First-principles data

| Compound | Case | Method | Remark | Thermodynamic threshold energy at 0 K [eV] |
|---|---|---|---|---|
| gas-phase dissociative electron attachment e⁻ + Zn(CH2SiMe3)Cl → ZnCl⁻ + CH2SiMe3 | - | r2SCAN-D4//ωB97X-D3(BJ) | not checked against measurements | 1.01 |
| gas-phase dissociative ionization e⁻ + WCl5(NHMe2) → WCl4(NHMe2) + Cl⁺ + 2 e⁻ | - | ωB97M-V//ωB97X-D3(BJ) | not checked against measurements | 15.57 |
| gas-phase dissociative ionization e⁻ + Sn(dmamp) → Sn⁺ + dmamp + 2 e⁻ | dmamp: 1-dimethylamino-2-methyl-2-propoxo | ωB97M-V//ωB97X-D3(BJ) | not checked against measurements | 10.76 |
| gas-phase ion-pair formation e⁻ + SiCpH2 → SiH2⁺ + Cp⁻ + e⁻ | - | PBE0-D3(BJ)//ωB97X-D3(BJ) | not checked against measurements | 9.42 |
| gas-phase dissociative electron attachment e⁻ + InH2(OSiMe3) → InH(OSiMe3) + H⁻ | - | PBE0-D3(BJ)//ωB97X-D3(BJ) | not checked against measurements | 2.20 |
| the gas-phase dissociative ionization e⁻ + AlH(iBu) → AlH⁺ + iBu + 2 e⁻ | - | ωB97M-V//ωB97X-D3(BJ) | not checked against measurements | 9.86 |
| gas-phase dissociative ionization e⁻ + Sn(nBu)Cl3 → Sn(nBu)Cl2 + Cl⁺ + 2 e⁻ | - | B2GP-PLYP-D3(BJ)//ωB97X-D3(BJ) | not checked against measurements | 16.62 |
| the gas-phase dissociative ionization e⁻ + Si(NMe2)3(OiPr) → Si(NMe2)2(OiPr) + NMe2⁺ + 2 e⁻ | - | ωB97M-V//ωB97X-D3(BJ) | not checked against measurements; a ground state's spin is unsure; the ion is taken intact, though it has a lower isomer | 13.21 |
| gas-phase ion-pair formation e⁻ + Zn(OH)(acac) → Zn(OH)⁺ + acac⁻ + e⁻ | acac: acetylacetonato | r2SCAN-D4//ωB97X-D3(BJ) | not checked against measurements | 10.16 |
| gas-phase ion-pair formation e⁻ + GeF(dmamp) → Ge(dmamp)⁺ + F⁻ + e⁻ | dmamp: 1-dimethylamino-2-methyl-2-propoxo | r2SCAN-D4//ωB97X-D3(BJ) | not checked against measurements | 7.65 |
| gas-phase ion-pair formation e⁻ + CH2=CHCN → C2H3⁺ + CN⁻ + e⁻ | parent molecule: acrylonitrile | CCSD(T)//ωB97X-D3(BJ) | not checked against measurements | 10.37 |
| gas-phase dissociative ionization e⁻ + GaCpCl2 → GaCpCl⁺ + Cl + 2 e⁻ | - | ωB97M-V//ωB97X-D3(BJ) | not checked against measurements | 10.58 |
| gas-phase dissociative ionization e⁻ + PCl2(SMe) → PCl(SMe)⁺ + Cl + 2 e⁻ | - | r2SCAN-D4//ωB97X-D3(BJ) | not checked against measurements | 10.79 |
| the gas-phase dissociative electron attachment e⁻ + SiH2(NH2) → SiH(NH2) + H⁻ | - | r2SCAN-D4//ωB97X-D3(BJ) | not checked against measurements | 1.72 |
| gas-phase DI channel e⁻ + CHClBrI → 2e⁻ + CHClI⁺ + Br | - | ωB97M-V//ωB97X-D3(BJ) | - | 10.43 |
| dissociative ionization of gaseous CCl3Br into CCl3 + Br⁺ + 2 e⁻ by electron impact | - | PBE0-D3(BJ)//ωB97X-D3(BJ) | - | 13.88 |
| dissociative ionization of gaseous ZnClI into ZnCl + I⁺ + 2 e⁻ by electron impact | - | CCSD(T)//ωB97X-D3(BJ) | not checked against measurements | 13.55 |
| gas-phase dissociative ionization e⁻ + ZrCp(NMe2) → Zr(NMe2) + Cp⁺ + 2 e⁻ | - | PBE0-D3(BJ)//ωB97X-D3(BJ) | not checked against measurements; a ground state's spin is unsure | 12.82 |
| gas-phase dissociative ionization e⁻ + AlH(NMe2) → AlH⁺ + NMe2 + 2 e⁻ | - | CCSD(T)//ωB97X-D3(BJ) | not checked against measurements | 10.80 |
| free-electron attachment to gas-phase Zr(NH2) producing the atomic zirconium anion and neutral NH2 | - | CCSD(T)//ωB97X-D3(BJ) | not checked against measurements; a ground state's spin is unsure; an atom's spin-orbit lowering may be too small | 3.72 |
| electron-induced dipolar dissociation of gaseous VOCl into O⁻ and VCl⁺ | - | r2SCAN-D4//ωB97X-D3(BJ) | not checked against measurements | 12.54 |
| gas-phase dissociative ionization e⁻ + W(iPr)Cl5 → W(iPr)Cl4 + Cl⁺ + 2 e⁻ | - | B2GP-PLYP-D3(BJ)//ωB97X-D3(BJ) | not checked against measurements | 15.00 |
| gas-phase dissociative ionization e⁻ + NbMe3 → NbMe2 + CH3⁺ + 2 e⁻ | - | ωB97M-V//ωB97X-D3(BJ) | not checked against measurements | 12.53 |
| CoF2⁻ formation by electron attachment to gas-phase CoF3 with loss of a neutral fluorine atom | - | r2SCAN-D4//ωB97X-D3(BJ) | not checked against measurements | 1.57 |